Calculated properties

Ba3Mg9Ag2 in No. 71 | r2SCAN | ωp 3.13 eV | r.m.s. Fermi speed 4.17 ×10⁵ m/s | product of resistivity and mean free path 23.8 ×10⁻¹⁶ Ω m² | lowest Drude plasma frequency 2.77 eV | maximum plasma frequency 3.55 eV | ρ × λ (best axis) 19.9 ×10⁻¹⁶ Ω m²